Simulation summary

1. Ba5PtAg (P21/m): r2SCAN ⟨q_Bader⟩(Ba) 0.72 e, ⟨q_Bader⟩(Pt) -1.86 e, ⟨q_Bader⟩(Ag) -1.72 e
2. LaNiCuAl (R3m): r2SCAN ⟨q_Bader⟩(La) 1.38 e, ⟨q_Bader⟩(Ni) -1.49 e, ⟨q_Bader⟩(Cu) -1.09 e, ⟨q_Bader⟩(Al) 1.21 e
3. C10H9F3N2O (P21): r2SCAN+rVV10 ⟨q_Bader⟩(C) 0.32 e, ⟨q_Bader⟩(H) 0.18 e, ⟨q_Bader⟩(O) -1.18 e, ⟨q_Bader⟩(N) -0.79 e, ⟨q_Bader⟩(F) -0.68 e
4. BaAg6Bi2 (P4/mmm): r2SCAN+rVV10 ⟨q_Bader⟩(Ba) 1.31 e, ⟨q_Bader⟩(Ag) -0.05 e, ⟨q_Bader⟩(Bi) -0.49 e
5. YFeF5 (C2/c): r2SCAN+U ⟨q_Bader⟩(Y) 2.42 e, ⟨q_Bader⟩(Fe) 1.62 e, ⟨q_Bader⟩(F) -0.81 e
6. Cu2AuGa (I-4m2): r2SCAN ⟨q_Bader⟩(Cu) 0.13 e, ⟨q_Bader⟩(Au) -0.75 e, ⟨q_Bader⟩(Ga) 0.48 e
7. Tl8USe6 (R-3): r2SCAN+rVV10 ⟨q_Bader⟩(Tl) 0.46 e, ⟨q_Bader⟩(U) 1.95 e, ⟨q_Bader⟩(Se) -0.94 e
8. LaMg2SnN (P4/mmm): r2SCAN ⟨q_Bader⟩(La) 1.45 e, ⟨q_Bader⟩(Mg) 1.58 e, ⟨q_Bader⟩(Sn) -2.33 e, ⟨q_Bader⟩(N) -2.28 e